{"compound": "V4Ta2O9", "space_group": "No. 165", "system": "temperature: 300", "method": "hybrid DFT (HSE06)", "remark": "without scattering by spins", "lattice thermal conductivity in its best direction at 300 K by the Boltzmann equation in HSE06 [W/(m K)]": 12.07, "mean lattice thermal conductivity with one isotope of each element at 300 K by the Boltzmann equation in HSE06 [W/(m K)]": 11.43, "lattice thermal conductivity along a at 300 K by the Boltzmann equation in HSE06 [W/(m K)]": 12.07, "lattice thermal conductivity along b at 300 K by the Boltzmann equation in HSE06 [W/(m K)]": 12.07, "lattice thermal conductivity along c at 300 K by the Boltzmann equation in HSE06 [W/(m K)]": 10.00}
{"compound": "Al2MgGeAs4", "space_group": "No. 31", "method": "DFT (r2SCAN)", "density [g/cm³]": 3.94, "energy above competing phases [meV/atom]": 14, "cohesive energy [eV/atom]": 3.51}
{"compound": "gallium arsenate", "space_group": "No. 109", "method": "hybrid DFT (HSE06)", "theoretical band gap [eV]": 2.4}
{"compound": "CuCs3SiTe4", "space_group": "No. 19", "system": "temperature: 300", "method": "DFT (r2SCAN)", "lattice thermal conductivity in its best direction at 300 K by the Boltzmann equation in r2SCAN [W/(m K)]": 0.26, "mean lattice thermal conductivity with one isotope of each element at 300 K by the Boltzmann equation in r2SCAN [W/(m K)]": 0.24, "share of the heat-carrying phonons' scattering that is by four-phonon collisions at 300 K by the Boltzmann equation in r2SCAN [%]": 9.6, "free path beyond which half of the heat is carried at 300 K by the Boltzmann equation in r2SCAN [nm]": 10.9, "lattice thermal conductivity along a at 300 K by the Boltzmann equation in r2SCAN [W/(m K)]": 0.21, "lattice thermal conductivity along b at 300 K by the Boltzmann equation in r2SCAN [W/(m K)]": 0.24}
{"compound": "ScCuBaTeSe2", "space_group": "No. 63", "method": "r2SCAN+rVV10", "formation energy [eV/atom]": -1.6}
{"compound": "CaP3NOF18", "space_group": "No. 1", "method": "the Bethe-Salpeter equation for an X-ray absorption spectrum (on r2SCAN's bands)", "cross-section at the first peak of the O K edge by the Bethe-Salpeter equation [Mb]": 8.88}
{"compound": "Fe8Sn", "space_group": "R-3", "system": "(3-1-21) surface", "method": "DFT (r2SCAN)", "work function [eV]": 4.0}
{"compound": "Be5MgAs2Se3", "space_group": "No. 44", "method": "r2SCAN+rVV10", "density [g/cm³]": 3.96, "energy above competing phases [meV/atom]": 73, "cohesive energy [eV/atom]": 3.87}
{"compound": "Cu6MnLi", "space_group": "No. 225", "system": "double counting: fixed, bands: r2scan, kelvin: 600", "method": "r2SCAN+DMFT at 600 K with a fixed double counting", "resistivity's change with a tenth of the assumed scattering rate [%]": 23, "paramagnet's power factor at 600 K by DMFT [μW/(cm K²)]": 32.4, "paramagnet's electronic thermal conductivity at 600 K by DMFT [W/(m K)]": 22.2}
{"compound": "FeLiF4", "space_group": "No. 14", "method": "HSE06, on the structure from r2SCAN+U", "electronic permittivity": 2.38}
{"compound": "InCd2SbS2", "space_group": "No. 44", "method": "hybrid DFT (HSE06)", "volume [Å³/atom]": 29}
{"compound": "1T-tantalum diselenide", "space_group": "No. 164", "method": "DFT (LDA)", "formation energy [eV/atom]": -0.8}
{"compound": "AlRe2Ti(110) surface", "space_group": "No. 225", "method": "DFT (r2SCAN)", "surface energy [J/m2]": 2.1}
{"compound": "CdSbAs", "space_group": "No. 24", "system": "temperature: 600, bands: hse06, carriers: holes, doping: 19", "method": "r2SCAN's bands fitted to HSE06's (with spin-orbit coupling)", "band gap of the bands used, in HSE06 with spin-orbit coupling [eV]": 0.46}
{"compound": "V2SiO5", "space_group": "No. 70", "method": "hybrid DFT (HSE06)", "theoretical band gap [eV]": 3.0}
{"compound": "K8CsBr", "space_group": "No. 166", "method": "DFT (r2SCAN)", "density [g/cm³]": 1.22, "energy above competing phases [meV/atom]": 14, "cohesive energy [eV/atom]": 1.28, "states at Fermi level [per eV per atom]": 0.65}
{"compound": "AlInNa2Te4", "space_group": "No. 7", "method": "r2SCAN+rVV10", "volume [Å³/atom]": 36}
{"compound": "Cs3InSb2", "space_group": "Immm", "method": "r2SCAN+rVV10", "density [g/cm³]": 4.06, "energy above competing phases [meV/atom]": 45, "cohesive energy [eV/atom]": 2.32}
{"compound": "AgMg2B3", "space_group": "No. 164", "system": "spin-orbit: if heavy", "method": "DFT (r2SCAN)", "logarithmic mean energy of the phonons that couple in r2SCAN, with any correction for spin-orbit coupling [meV]": 50.5, "London penetration depth without defects in r2SCAN, with any correction for spin-orbit coupling [nm]": 48, "coherence length without defects in r2SCAN, with any correction for spin-orbit coupling [nm]": 216, "spread of the superconducting gap over the Fermi surface in r2SCAN, with any correction for spin-orbit coupling [%]": 257, "product of λ and the phonons' mean square energy in r2SCAN, with any correction for spin-orbit coupling [meV²]": 2018}
{"compound": "AlMgLaS4", "space_group": "No. 74", "method": "DFT (r2SCAN)", "volume [Å³/atom]": 23}
{"compound": "Mo8Si15", "space_group": "No. 139", "method": "DFT (r2SCAN)", "net magnetic moment [μB/atom]": 0.0}
{"compound": "Mo6HfS8", "space_group": "No. 148", "method": "hybrid DFT (HSE06)", "theoretical band gap [eV]": 0.9}
{"compound": "monocalcium aluminate", "space_group": "No. 227", "observed": "CaAl2O4 (P21/c): formation enthalpy -556.18 kcal/mol, or -3.4455 eV/atom (298 K)", "method": "DFT (r2SCAN)", "formation energy [eV/atom]": -3.2}
{"compound": "Ni4TiHf3Ge4(101) surface", "space_group": "No. 121", "system": "spin-unpolarized", "method": "DFT (r2SCAN)", "remark": "may be polar", "surface energy [J/m2]": 2.5}